Calculated properties

compound  symmetry  case  theory  remark  isotropic ²⁹Si hyperfine coupling a [MHz]  axial ²⁹Si hyperfine coupling b (A∥ = a + 2b) [MHz]
diamond cubic Si  Fd-3m  Sb on Si's site next to a vacancy of Si, charge 0, spin 1/2, about Cs symmetry, nucleus: Si with 4 Si at 2.36 Å, 3.83 Å from the atom with the most spin  hybrid DFT (HSE06)  the ground state is unsure; the isotropic part lacks core polarization  -27.7  -4.96